Simulation summary

Q: What does DFT (PBE) give for the (100) surface of MgZnF4 in Cmmm (13.4 Å film)?
A: The valence band maximum below the vacuum level is 9.0 eV.

Task: estimate the DFT (LDA) result for the (001) surface plane of FePdSi2 in P2_1 (4.7 Å film) (remark: doubtful).
Answer: valence band maximum below the vacuum level 5.0 eV

Q: What does DFT (r2SCAN) give for the (100) surface of rutile SnO2 in P42/mnm (11.9 Å film)?
A: The valence band maximum below the vacuum level is 8.5 eV.
As measured, SnO2 (P42/mnm) has an ionisation energy of 8.6 eV.

Task: estimate the DFT (LDA) result for a sheet of Bi2Te3 in R-3m (2 layers).
Answer: valence band maximum below the vacuum level 5.2 eV
In experiments on Bi2Te3 (R-3m), the ionisation energy is 5.3 eV (photoemission threshold).